Calculated properties

Crystal & Case & Theory & Remark & Result \\
\hline
amorphous SiO2 bearing 4.1 OH groups per square nanometer & O atom (in a molecule with no bond to the surface; bonded to H and C; accepting an H bond from O, donating an H bond to O) of intact adsorbed MeOH, at a coverage of 0.69/nm² & r²SCAN ΔSCF on r²SCAN+rVV10 geometries & its lab check passed, but had no case like this; one small patch, and a learned potential made the glass; the surface is metastable, as it has a lower form & oxygen 1s ionisation energy referred to the adsorbate-free surface's vacuum level after calibration against a single measured line 538.78 eV; O 1s binding energy shift relative to the substrate peak 0.57 eV; initial-state component of the O 1s binding energy shift with respect to the substrate line 0.02 eV; core-hole screening contribution to the O 1s BE shift relative to the substrate signal 0.55 eV \\
hydroxylated m-HfO2(-111) slab with 2.3 singly coordinated and 2.3 bridge-bonded OH groups per nm² of surface & Si atom (bonded to 2 H and Si, and to O of the surface) of intact adsorbed Si2H6, at a coverage of 0.76/nm² & r²SCAN+rVV10 & - & minimum bond distance r_min(Si–H) 1.49 Å; longest Si-H bond distance 1.62 Å; d(Si–Si) 2.34 Å; interatomic distance of the Si-O bond (adsorbate to substrate) 1.72 Å; height above the topmost non-hydrogen atom of the adsorbate-free surface 0.5 Å \\
Mo(110)-(2×1)-O (θ = 1/2, 3-fold hollow sites) & C atom (bonded to 2 H, O and C) of intact adsorbed BuOH, at a coverage of 0.89/nm² & RPBE ΔSCF on r²SCAN+rVV10 geometries & not checked against measurements & core-level C 1s binding-energy shift (relative to C bonded to 2 H, O and C in gaseous BuOH, after adding the adsorbate-free surface's work function) -0.56 eV \\
amorphous InGaZnO4 (cooled at 270 K/ps) & Zn atom (bonded to 5 O; to 6 O without the defect; 2.28 Å from the defect) at interstitial H (charge -1; as a hydroxyl; nearest metals Zn at 2.2 Å, Zn at 2.3 Å, In at 2.5 Å, In at 2.6 Å and In at 2.7 Å) & r2SCAN meta-GGA & such values missed their lab check; a learned potential made the glass; metals trap two of the electrons, and in HSE06 such forms are almost never as stable as charge +1; includes a lasting rearrangement of the glass & electric quadrupole interaction constant C_Q(⁶⁷Zn) -18.0 MHz; quadrupolar asymmetry 0.49 \\
BHCl on Ru(0001) & - & RPBE//rev-vdW-DF2 & the same calculation in rev-vdW-DF2 missed its lab check & formation energy (gas-phase references: BH3, HCl, H2) -2.17 eV \\
Si(100)-(2×1), with one Cl on each dimer atom & one impact of a neutral 25 eV Ar atom, incident along the normal, aimed at a point 0.1 Å from the middle of the widest gap between the top atoms, on a line that passes 1.90 Å from Si 1.2 Å below the top and 0.15 Å from Si 2.5 Å below the top, slab at 0 K, depths below the host's highest atom, negative above it & r²SCAN molecular dynamics & one trajectory, not a mean & projectile kinetic energy at 1.2 fs 25.03 eV; projectile kinetic energy at 7.1 fs 24.98 eV; projectile kinetic energy at 13 fs 24.67 eV; projectile kinetic energy at 19 fs 23.97 eV; projectile kinetic energy at 25.1 fs 23.44 eV; projectile kinetic energy at 31.2 fs 23.67 eV \\